DFT results

Task: estimate the r2SCAN+rVV10 result for a two-layer stack of CdI2-type ZnBr2 atop ZrSe2 in antiparallel AbC BaC order (stacking notation starts at the bottom, capitals mark anions, common in-plane lattice imposed on the layers) (remark: not checked against measurements; rough, as the fitted sliding curve is poor).
Answer: rigid-layer shear mode frequency 12.2 cm^-1

Q: What does rev-vdW-DF2 give for a parallel bilayer of CdI2-type PbBr2 in AbC BcA stacking (sites lettered from the bottom, anions in capitals) (remark: not checked against measurements)?
A: The rigid-layer shear mode frequency is 12.4 cm^-1 and the rigid-layer breathing mode frequency is 21.8 cm^-1.